Calculated properties

When 6R-TaS2 (-2.4% [1-100] uniaxial strain, lateral dimensions fixed) is calculated with r2SCAN+D3(BJ), the calculated band gap is 0.00 eV.

We ran DFT (r2SCAN) on Bi2Si3O9 (P63/m) (-2.4% uniaxial strain along [1-100]) and found that its volume is 13.6 Å³ per atom.

We ran DFT (r2SCAN) on Cr2TiW2N5 (P3m1) and found that its net magnetic moment is 0.25 μB per atom.

We ran vdW-DF-cx on Zr3SSe3Te2 (P3m1) (biaxial ε∥ = -2.4%, (0001) plane) and found that its volume is 24.8 Å³ per atom.

We ran mBEEF on Mn2Ga2Si (P-3m1) (spin-unpolarized) (remark: doubtful: it includes the strain energy of another functional's geometry) and found that its energy relative to the ferromagnetic start is 612.3 meV per Mn atom.

When VFe2Pd6 (Fmmm) is calculated with DFT-PBEsol (remark: doubtful), the calculated band gap is 0.00 eV.

We ran hybrid DFT (HSE06) on anti-CdI2-type Ta2C and found that its bulk modulus is 279 GPa.

When BaLa2O4 (Cmcm) is calculated with PBEsol+D3 (remark: doubtful: it includes the strain energy of another functional's geometry), the formation energy is -3.33 eV per atom.